## Ga2 Hg1 Mg6 in P-62m, hexagonal
r²SCAN results
net magnetic moment μ: 0.00 μB/atom

## As2 Ca1 Sn2 in P-3m1, trigonal
HSE results
atomic volume: 27.8 Å3/atom

## Nd1 S2 Tl1 in R-3m, rhombohedral
r2SCAN+rVV10 results
ΔE_f: -1.68 eV atom⁻¹

## AgSc(SO4)2 in C2/m
HSE results
computed band-gap energy: 5.21 eV

## NaLaW2O6 in Fm-3m
r²SCAN results
volumetric mass density: 8.46 g cm⁻³
decomposition energy (negative if stable): 192 meV/atom
energy of cohesion: 6.23 eV atom⁻¹
DOS at E_F: 0.37 per eV per atom

## Cu1 F2 Li1 in R-3m, rhombohedral
r2SCAN+rVV10 with independent particles and HSE06's gap, where absorption reaches 1 per μm results
remark: by direct transitions alone, 1.10 eV above the indirect gap
threshold energy hν for an absorption coefficient of 1 per micron: 4.72 eV

## Ca1 Hf1 S3 in Cmcm, orthorhombic
r2SCAN+rVV10, averaged at 300 K results
direction-averaged hole mass: 0.52 m0

## F3 Sb1 Sr2 Te2 in P4/nmm, tetragonal
rev-vdW-DF2 results
atomic volume: 24.0 Å3/atom